{"formula": "Si3Ge (space group P-4m2) in which Sn replaces 1.56% of the Ge atoms (1.9×10²⁰ cm⁻³)", "case": "ordered-alloy model without spin-orbit coupling, periodic arrangement of neutral dopant atoms, undoped bulk r2SCAN cell dimensions", "xc": "LAK on r2SCAN geometries", "remark": "not checked against measurements", "band velocity relative to the undoped band's (corrected for the array's band folding, conduction band, at the level that one electron per dopant would reach)": 1, "spectral weight kept by the unfolded band (conduction band, at the level that one electron per dopant would reach) [%]": 100, "share of the band on Sn (conduction band, at the level that one electron per dopant would reach) [%]": 0.7, "share of the band on the replaced atom before doping (conduction band, at the level that one electron per dopant would reach) [%]": 0.6}
{"formula": "4H-SiC:B (P63mc, [B] = 3.0×10²¹ cm⁻³, 6.25% of Si sites)", "case": "periodically repeated neutral dopants, h site coordinated by 4 C, r2SCAN lattice constants of the pristine host, site symmetry 3m, no SOC", "xc": "TASK on r2SCAN geometries", "remark": "not checked against measurements; another form is close in energy, and other methods may prefer it", "band velocity relative to the undoped band's (corrected for the array's band folding, at the Fermi surface)": 0.98, "spectral weight kept by the unfolded band (at the Fermi surface) [%]": 82, "share of the band on B (at the Fermi surface) [%]": 3.8, "share of the band on the replaced atom before doping (at the Fermi surface) [%]": 1.7}
{"formula": "Ge (Fd-3m) substitutionally doped with 1.4×10²¹ cm⁻³ In (3.12 at.%)", "case": "periodically doped with neutral impurities, r2SCAN cell parameters from before doping, excluding SOC, CB edge read at the L point", "xc": "LAK on r2SCAN geometries", "remark": "not checked against measurements", "band velocity relative to the undoped band's (corrected for the array's band folding, at the Fermi surface)": 1, "spectral weight kept by the unfolded band (at the Fermi surface) [%]": 78, "share of the band on In (at the Fermi surface) [%]": 8.1, "share of the band on the replaced atom before doping (at the Fermi surface) [%]": 3.1}
{"formula": "Si3Ge (P-4m2) with C on 4.17% of the Si sites (1.5×10²¹ cm⁻³)", "case": "ordered alloy, periodic array of neutral dopants, site beside 4 Si, at the undoped r2SCAN lattice, site symmetry -42m, no spin-orbit coupling", "xc": "r2SCAN", "remark": "not checked against measurements; another form is close in energy, and other methods may prefer it", "band velocity relative to the undoped band's (corrected for the array's band folding, conduction band, at the level that one electron per dopant would reach)": 0.95, "spectral weight kept by the unfolded band (conduction band, at the level that one electron per dopant would reach) [%]": 91, "share of the band on C (conduction band, at the level that one electron per dopant would reach) [%]": 2.0, "share of the band on the replaced atom before doping (conduction band, at the level that one electron per dopant would reach) [%]": 2.1}
{"formula": "Ge-doped 3C-SiC (F-43m, 7.6×10²⁰ cm⁻³, 1.56% of C sites substituted)", "case": "regularly spaced neutral dopants, constrained to the pristine r2SCAN cell, no SO coupling", "xc": "LAK on r2SCAN geometries", "remark": "not checked against measurements", "band velocity relative to the undoped band's (corrected for the array's band folding, conduction band, at the level that one electron per dopant would reach)": 1, "spectral weight kept by the unfolded band (conduction band, at the level that one electron per dopant would reach) [%]": 95, "share of the band on Ge (conduction band, at the level that one electron per dopant would reach) [%]": 1.5, "share of the band on the replaced atom before doping (conduction band, at the level that one electron per dopant would reach) [%]": 0.4}
{"formula": "4H-SiC (P63mc) with Ge on 2.08% of the C sites (1.0×10²¹ cm⁻³)", "case": "periodic array of neutral dopants, site beside 4 Si (quasi-cubic), at the undoped r2SCAN lattice, site symmetry 3m, no spin-orbit coupling", "xc": "r2SCAN", "remark": "not checked against measurements; another form is close in energy, and other methods may prefer it", "band velocity relative to the undoped band's (corrected for the array's band folding, conduction band, at the level that one electron per dopant would reach)": 0.97, "spectral weight kept by the unfolded band (conduction band, at the level that one electron per dopant would reach) [%]": 94, "share of the band on Ge (conduction band, at the level that one electron per dopant would reach) [%]": 1.6, "share of the band on the replaced atom before doping (conduction band, at the level that one electron per dopant would reach) [%]": 0.9}
{"formula": "Si (Fd-3m) with B on 3.12% of the Si sites (1.5×10²¹ cm⁻³)", "case": "periodic array of neutral dopants, at the undoped r2SCAN lattice, no spin-orbit coupling", "xc": "TASK on r2SCAN geometries", "remark": "not checked against measurements", "band velocity relative to the undoped band's (corrected for the array's band folding, at the Fermi surface)": 1, "spectral weight kept by the unfolded band (at the Fermi surface) [%]": 99, "share of the band on B (at the Fermi surface) [%]": 4.1, "share of the band on the replaced atom before doping (at the Fermi surface) [%]": 3.1}
{"formula": "monoclinic β-Ga2O3 (C2/m) with 5.56% of the O atoms replaced by Br (3.2×10²¹ cm⁻³)", "case": "periodic array of neutral dopants, site beside 3 Ga (1 of them tetrahedral), at the undoped r2SCAN lattice, no spin-orbit coupling", "xc": "HSE06 on r2SCAN geometries", "remark": "not checked against measurements; forms that distort the whole host were lower", "band velocity relative to the undoped band's (corrected for the array's band folding, at the Fermi surface)": 0.95, "spectral weight kept by the unfolded band (at the Fermi surface) [%]": 75, "share of the band on Br (at the Fermi surface) [%]": 2.2, "share of the band on the replaced atom before doping (at the Fermi surface) [%]": 3.2}
{"formula": "Fd-3m Si_(1−x)Al_x with x = 1.56% (7.7×10²⁰ substitutional Al atoms per cm³)", "case": "regularly spaced neutral dopants, constrained to the pristine r2SCAN cell, no SO coupling", "xc": "TASK on r2SCAN geometries", "remark": "not checked against measurements", "band velocity relative to the undoped band's (corrected for the array's band folding, at the Fermi surface)": 0.98, "spectral weight kept by the unfolded band (at the Fermi surface) [%]": 88, "share of the band on Al (at the Fermi surface) [%]": 3.9, "share of the band on the replaced atom before doping (at the Fermi surface) [%]": 1.6}
{"formula": "3C-SiC:B (F-43m, [B] = 3.0×10²¹ cm⁻³, 6.25% of C sites)", "case": "regularly spaced neutral dopants, constrained to the pristine r2SCAN cell, no SO coupling", "xc": "r2SCAN", "remark": "not checked against measurements; the mass is rough, as the band is strongly mixed", "band velocity relative to the undoped band's (corrected for the array's band folding, at the Fermi surface)": 1.01}
{"formula": "Si (Fd-3m) with Ga on 0.781% of the Si sites (3.9×10²⁰ cm⁻³)", "case": "periodic array of neutral dopants, at the undoped r2SCAN lattice, no spin-orbit coupling", "xc": "r2SCAN", "remark": "not checked against measurements", "band velocity relative to the undoped band's (corrected for the array's band folding, at the Fermi surface)": 0.97, "spectral weight kept by the unfolded band (at the Fermi surface) [%]": 90, "share of the band on Ga (at the Fermi surface) [%]": 4.6, "share of the band on the replaced atom before doping (at the Fermi surface) [%]": 0.8}
{"formula": "bulk ZnO (P63mc) in which hafnium occupies 2.78% of the zinc positions (impurity density 1.2×10²¹ cm⁻³)", "case": "regularly spaced neutral dopants, constrained to the pristine r2SCAN cell, no SO coupling", "xc": "TASK on r2SCAN geometries", "remark": "not checked against measurements", "band velocity relative to the undoped band's (corrected for the array's band folding, at the Fermi surface)": 0.99, "spectral weight kept by the unfolded band (at the Fermi surface) [%]": 97, "share of the band on Hf (at the Fermi surface) [%]": 1.2, "share of the band on the replaced atom before doping (at the Fermi surface) [%]": 1.2}
{"formula": "InGaZnO4 (R3m) with Al on 11.1% of the Zn sites (1.4×10²¹ cm⁻³)", "case": "crystal with Ga and Zn in separate layers, periodic array of neutral dopants, at the undoped r2SCAN lattice, no spin-orbit coupling", "xc": "HSE06 on r2SCAN geometries", "remark": "not checked against measurements", "band velocity relative to the undoped band's (corrected for the array's band folding, at the Fermi surface)": 1.02, "spectral weight kept by the unfolded band (at the Fermi surface) [%]": 99, "share of the band on Al (at the Fermi surface) [%]": 0.4, "share of the band on the replaced atom before doping (at the Fermi surface) [%]": 0.9}
{"formula": "Si3Ge (P-4m2) with Al on 1.56% of the Ge sites (1.9×10²⁰ cm⁻³)", "case": "ordered alloy, periodic array of neutral dopants, at the undoped r2SCAN lattice, no spin-orbit coupling", "xc": "r2SCAN", "remark": "not checked against measurements", "band velocity relative to the undoped band's (corrected for the array's band folding, at the Fermi surface)": 0.98, "spectral weight kept by the unfolded band (at the Fermi surface) [%]": 84, "share of the band on Al (at the Fermi surface) [%]": 1.6, "share of the band on the replaced atom before doping (at the Fermi surface) [%]": 0.6}
{"formula": "3C-SiC:Ge (F-43m, [Ge] = 1.5×10²¹ cm⁻³, 3.12% of Si sites)", "case": "regularly spaced neutral dopants, constrained to the pristine r2SCAN cell, no SO coupling", "xc": "LAK on r2SCAN geometries", "remark": "not checked against measurements", "band velocity relative to the undoped band's (corrected for the array's band folding, conduction band, at the level that one electron per dopant would reach)": 1, "spectral weight kept by the unfolded band (conduction band, at the level that one electron per dopant would reach) [%]": 99, "share of the band on Ge (conduction band, at the level that one electron per dopant would reach) [%]": 2.3, "share of the band on the replaced atom before doping (conduction band, at the level that one electron per dopant would reach) [%]": 2.3}
{"formula": "GaAs (F-43m) with Ge on 3.12% of the As sites (6.9×10²⁰ cm⁻³)", "case": "periodic array of neutral dopants, at the undoped r2SCAN lattice, no spin-orbit coupling", "xc": "HSE06 on r2SCAN geometries", "remark": "not checked against measurements", "band velocity relative to the undoped band's (corrected for the array's band folding, at the Fermi surface)": 1.02, "spectral weight kept by the unfolded band (at the Fermi surface) [%]": 88, "share of the band on Ge (at the Fermi surface) [%]": 7.2, "share of the band on the replaced atom before doping (at the Fermi surface) [%]": 2.3}
{"formula": "GaAs (space group F-43m) doped with Bi to 1.4×10²¹ cm⁻³ (6.25% substitution of As)", "case": "regularly spaced neutral dopants, constrained to the pristine r2SCAN cell, no SO coupling", "xc": "TASK on r2SCAN geometries", "remark": "not checked against measurements", "band velocity relative to the undoped band's (corrected for the array's band folding, conduction band, at the level that one electron per dopant would reach)": 1.02, "spectral weight kept by the unfolded band (conduction band, at the level that one electron per dopant would reach) [%]": 95, "share of the band on Bi (conduction band, at the level that one electron per dopant would reach) [%]": 1.9, "share of the band on the replaced atom before doping (conduction band, at the level that one electron per dopant would reach) [%]": 2.4}
{"formula": "ZnO (P63mc) with Sr on 6.25% of the Zn sites (2.6×10²¹ cm⁻³)", "case": "periodic array of neutral dopants, at the undoped r2SCAN lattice, no spin-orbit coupling", "xc": "HSE06 on r2SCAN geometries", "remark": "not checked against measurements", "band velocity relative to the undoped band's (corrected for the array's band folding, conduction band, at the level that one electron per dopant would reach)": 1.02, "spectral weight kept by the unfolded band (conduction band, at the level that one electron per dopant would reach) [%]": 88, "share of the band on Sr (conduction band, at the level that one electron per dopant would reach) [%]": 1.3, "share of the band on the replaced atom before doping (conduction band, at the level that one electron per dopant would reach) [%]": 2.7}
{"formula": "SiGe (space group F-43m) doped with B to 1.5×10²¹ cm⁻³ (6.25% substitution of Si)", "case": "ordered-alloy model without spin-orbit coupling, periodic arrangement of neutral dopant atoms, undoped bulk r2SCAN cell dimensions", "xc": "HSE06 on r2SCAN geometries", "remark": "not checked against measurements", "band velocity relative to the undoped band's (corrected for the array's band folding, at the Fermi surface)": 1, "spectral weight kept by the unfolded band (at the Fermi surface) [%]": 99, "share of the band on B (at the Fermi surface) [%]": 3.3, "share of the band on the replaced atom before doping (at the Fermi surface) [%]": 2.5}
{"formula": "monoclinic β-Ga2O3 (C2/m) with 8.33% of the Ga atoms replaced by In (3.2×10²¹ cm⁻³)", "case": "charge-neutral periodic doping, site bonded to 6 oxygen atoms, cell fixed to the undoped r2SCAN lattice, no spin-orbit interaction", "xc": "HSE06 on r2SCAN geometries", "remark": "not checked against measurements", "band velocity relative to the undoped band's (corrected for the array's band folding, conduction band, at the level that one electron per dopant would reach)": 1, "spectral weight kept by the unfolded band (conduction band, at the level that one electron per dopant would reach) [%]": 98, "share of the band on In (conduction band, at the level that one electron per dopant would reach) [%]": 6.2, "share of the band on the replaced atom before doping (conduction band, at the level that one electron per dopant would reach) [%]": 4.1}
{"formula": "heavily Ga-doped In2O3 (Ia-3) with 1.56% substitution on the In sublattice (4.8×10²⁰ cm⁻³)", "case": "uncharged dopants in a regular array, each next to 6 oxygen atoms, r2SCAN lattice as before doping, point symmetry -3 at the dopant, SOC ignored", "xc": "r2SCAN", "remark": "not checked against measurements; another form is close in energy, and other methods may prefer it", "band velocity relative to the undoped band's (corrected for the array's band folding, conduction band, at the level that one electron per dopant would reach)": 1, "spectral weight kept by the unfolded band (conduction band, at the level that one electron per dopant would reach) [%]": 100, "share of the band on Ga (conduction band, at the level that one electron per dopant would reach) [%]": 0.7, "share of the band on the replaced atom before doping (conduction band, at the level that one electron per dopant would reach) [%]": 0.9}
{"formula": "SiGe (F-43m) with In on 3.12% of the Ge sites (7.3×10²⁰ cm⁻³)", "case": "ordered alloy, periodic array of neutral dopants, at the undoped r2SCAN lattice, no spin-orbit coupling", "xc": "HSE06 on r2SCAN geometries", "remark": "not checked against measurements", "band velocity relative to the undoped band's (corrected for the array's band folding, at the Fermi surface)": 0.99, "spectral weight kept by the unfolded band (at the Fermi surface) [%]": 82, "share of the band on In (at the Fermi surface) [%]": 6.9, "share of the band on the replaced atom before doping (at the Fermi surface) [%]": 1.9}
{"formula": "SnO2:Br (P42/mnm, 3.12% of the O sublattice, [Br] = 1.7×10²¹ cm⁻³)", "case": "periodic array of neutral dopants, at the undoped r2SCAN lattice, site symmetry m, no spin-orbit coupling", "xc": "LAK on r2SCAN geometries", "remark": "not checked against measurements; another form is close in energy, and other methods may prefer it", "band velocity relative to the undoped band's (corrected for the array's band folding, at the Fermi surface)": 0.96, "spectral weight kept by the unfolded band (at the Fermi surface) [%]": 93, "share of the band on Br (at the Fermi surface) [%]": 2.1, "share of the band on the replaced atom before doping (at the Fermi surface) [%]": 1.4}
{"formula": "B-doped SiGe (F-43m, 2.2×10²⁰ cm⁻³, 0.926% of Ge sites substituted)", "case": "ordered-alloy model without spin-orbit coupling, periodic arrangement of neutral dopant atoms, undoped bulk r2SCAN cell dimensions", "xc": "r2SCAN", "remark": "not checked against measurements", "band velocity relative to the undoped band's (corrected for the array's band folding, at the Fermi surface)": 0.99, "spectral weight kept by the unfolded band (at the Fermi surface) [%]": 99, "share of the band on B (at the Fermi surface) [%]": 0.6, "share of the band on the replaced atom before doping (at the Fermi surface) [%]": 0.6}
{"formula": "scandium-doped R3m InGaZnO4 with a dopant concentration of 3.1×10²¹ cm⁻³ (25% of the indium sites)", "case": "layered Ga/Zn ordering, periodically repeated neutral impurities, r2SCAN lattice of the pure host crystal, spin-orbit coupling not included", "xc": "HSE06 on r2SCAN geometries", "remark": "not checked against measurements", "band velocity relative to the undoped band's (corrected for the array's band folding, conduction band, at the level that one electron per dopant would reach)": 0.96, "spectral weight kept by the unfolded band (conduction band, at the level that one electron per dopant would reach) [%]": 94, "share of the band on Sc (conduction band, at the level that one electron per dopant would reach) [%]": 2.5, "share of the band on the replaced atom before doping (conduction band, at the level that one electron per dopant would reach) [%]": 5.7}
{"formula": "4H-SiC:P (P63mc, [P] = 1.0×10²¹ cm⁻³, 2.08% of C sites)", "case": "periodically repeated neutral dopants, h site coordinated by 4 Si, r2SCAN lattice constants of the pristine host, site symmetry 3m, no SOC", "xc": "r2SCAN", "remark": "not checked against measurements; another form is close in energy, and other methods may prefer it", "band velocity relative to the undoped band's (corrected for the array's band folding, at the Fermi surface)": 0.97, "spectral weight kept by the unfolded band (at the Fermi surface) [%]": 97, "share of the band on P (at the Fermi surface) [%]": 2.7, "share of the band on the replaced atom before doping (at the Fermi surface) [%]": 0.4}
{"formula": "P-doped SiGe (F-43m, 8.7×10²⁰ cm⁻³, 3.7% of Ge sites substituted)", "case": "ordered-alloy model without spin-orbit coupling, periodic arrangement of neutral dopant atoms, undoped bulk r2SCAN cell dimensions", "xc": "LAK on r2SCAN geometries", "remark": "not checked against measurements", "band velocity relative to the undoped band's (corrected for the array's band folding, at the Fermi surface)": 0.97, "spectral weight kept by the unfolded band (at the Fermi surface) [%]": 92, "share of the band on P (at the Fermi surface) [%]": 6.4, "share of the band on the replaced atom before doping (at the Fermi surface) [%]": 2.0}
{"formula": "3C-SiC:N (F-43m, [N] = 1.5×10²¹ cm⁻³, 3.12% of C sites)", "case": "regularly spaced neutral dopants, constrained to the pristine r2SCAN cell, no SO coupling", "xc": "TASK on r2SCAN geometries", "remark": "not checked against measurements", "band velocity relative to the undoped band's (corrected for the array's band folding, at the Fermi surface)": 1, "spectral weight kept by the unfolded band (at the Fermi surface) [%]": 95, "share of the band on N (at the Fermi surface) [%]": 2.1, "share of the band on the replaced atom before doping (at the Fermi surface) [%]": 0.9}
{"formula": "Si (Fd-3m) substitutionally doped with 1.5×10²¹ cm⁻³ As (3.12 at.%)", "case": "regularly spaced neutral dopants, constrained to the pristine r2SCAN cell, no SO coupling", "xc": "LAK on r2SCAN geometries", "remark": "not checked against measurements", "band velocity relative to the undoped band's (corrected for the array's band folding, at the Fermi surface)": 0.98, "spectral weight kept by the unfolded band (at the Fermi surface) [%]": 88, "share of the band on As (at the Fermi surface) [%]": 7.2, "share of the band on the replaced atom before doping (at the Fermi surface) [%]": 3.1}
{"formula": "Al-doped 3C-SiC (F-43m, 7.6×10²⁰ cm⁻³, 1.56% of Si sites substituted)", "case": "regularly spaced neutral dopants, constrained to the pristine r2SCAN cell, no SO coupling", "xc": "LAK on r2SCAN geometries", "remark": "not checked against measurements", "band velocity relative to the undoped band's (corrected for the array's band folding, at the Fermi surface)": 0.90, "spectral weight kept by the unfolded band (at the Fermi surface) [%]": 84, "share of the band on Al (at the Fermi surface) [%]": 2.3, "share of the band on the replaced atom before doping (at the Fermi surface) [%]": 0.4}
{"formula": "heavily Ta-doped In2O3 (Ia-3) with 3.12% substitution on the In sublattice (9.5×10²⁰ cm⁻³)", "case": "uncharged dopants in a regular array, each next to 6 oxygen atoms, r2SCAN lattice as before doping, point symmetry 2 at the dopant, SOC ignored", "xc": "TASK on r2SCAN geometries", "remark": "not checked against measurements; another form is close in energy, and other methods may prefer it", "band velocity relative to the undoped band's (corrected for the array's band folding, at the Fermi surface)": 0.87, "spectral weight kept by the unfolded band (at the Fermi surface) [%]": 86, "share of the band on Ta (at the Fermi surface) [%]": 7.4, "share of the band on the replaced atom before doping (at the Fermi surface) [%]": 1.7}
{"formula": "monoclinic β-Ga2O3 (C2/m) with 8.33% of the Ga atoms replaced by W (3.2×10²¹ cm⁻³)", "case": "neutral dopant in a periodic supercell, site coordinated by 6 O, undoped r2SCAN lattice parameters, Cs site symmetry, without SOC", "xc": "LAK on r2SCAN geometries", "remark": "not checked against measurements", "band velocity relative to the undoped band's (corrected for the array's band folding, conduction band, at the level that one electron per dopant would reach)": 0.95, "spectral weight kept by the unfolded band (conduction band, at the level that one electron per dopant would reach) [%]": 93, "share of the band on W (conduction band, at the level that one electron per dopant would reach) [%]": 3.1, "share of the band on the replaced atom before doping (conduction band, at the level that one electron per dopant would reach) [%]": 4.0}